Calculated properties

Hf₃ZrN₂ (space group Immm) was studied in SevenNet-l3i5 (machine-learned potential), where its shear modulus (Hill average) equals 57.61 GPa, its Young's modulus (Hill average) equals 155.8 GPa, its highest zone-centre vibration of the computed cell equals 526.3 cm⁻¹ and its energy relative to the Amm2 order equals 2.413 meV/atom.